{"compound": "CaCO₃(213̄4) deposited on CuGaS₂(110)", "method": "r2SCAN+rVV10 with HSE06 band edges", "valence band step from CuGaS₂ to CaCO₃ [eV]": -2.87, "conduction band step from CuGaS₂ to CaCO₃ [eV]": 2.08}
{"compound": "InP(110) deposited on BaS(100)", "method": "r2SCAN+rVV10 with HSE06 band edges", "valence band step from BaS to InP [eV]": 0.893, "conduction band step from BaS to InP [eV]": -0.791}
{"compound": "CuBS₂(101) deposited on Rb₂PtS₂(001)", "method": "r2SCAN+rVV10 with HSE06 band edges", "valence band step from Rb₂PtS₂ to CuBS₂ [eV]": -1.86, "conduction band step from Rb₂PtS₂ to CuBS₂ [eV]": -1.54}
{"compound": "SrMg₂N₂(0001) deposited on MgPSe₃(0001)", "method": "r2SCAN+rVV10 with HSE06 band edges", "valence band step from MgPSe₃ to SrMg₂N₂ [eV]": 2.02, "conduction band step from MgPSe₃ to SrMg₂N₂ [eV]": 1.96}
{"compound": "Li₂CN₂(101) deposited on MgMoO₄(010)", "method": "r2SCAN+rVV10 with HSE06 band edges", "valence band step from MgMoO₄ to Li₂CN₂ [eV]": 2.18, "conduction band step from MgMoO₄ to Li₂CN₂ [eV]": 1.98}
{"compound": "I41/amd TbPO4(110) on Fd-3m Si(111), fit 2", "method": "r2SCAN+rVV10 with HSE06 band edges", "remark": "4f levels left out", "valence band step from Si to TbPO₄ [eV]": -5.11, "conduction band step from Si to TbPO₄ [eV]": 1.68}
{"compound": "SnS(100) deposited on CaZn₂P₂(0001)", "method": "r2SCAN+rVV10 with HSE06 band edges", "valence band step from CaZn₂P₂ to SnS [eV]": -0.598, "conduction band step from CaZn₂P₂ to SnS [eV]": -0.866}
{"compound": "4H SiC(0001)A deposited on BP(111)B", "method": "r2SCAN+rVV10 with HSE06 band edges", "valence band step from BP to SiC [eV]": -1.97, "conduction band step from BP to SiC [eV]": -0.775}